Computed values

alpha-Al2O3 (space group R-3c), N(O)–C(O), charge 0, spin 1/2, about C1 symmetry, nucleus: Al with 5 O at 1.86 to 2.02 Å and 1 C at 1.94 Å, 1.94 Å from the atom with the most spin by HSE06 (remark: the isotropic part lacks core polarization) => ²⁷Al Fermi contact coupling A_iso -28.6 MHz, b(²⁷Al) = (A_∥ − A_iso)/2 1.58 MHz